Computed values

[Ti(HCO3)(OH)3(H2O)2] species in an aqueous medium, octahedral, singlet, ligand bound by 1 O, protonated at O; ligand, in any protonation state: carbonate; B3LYP-D4/C-PCM with 12 explicit outer waters; mean bond length from Ti to the ligand's O: 2.063 Å; mean bond length from Ti to hydroxide: 1.851 Å; mean bond length from Ti to water: 2.157 Å; number of hydrogen bonds donated to the outer waters: 7; number of hydrogen bonds accepted from the outer waters: 4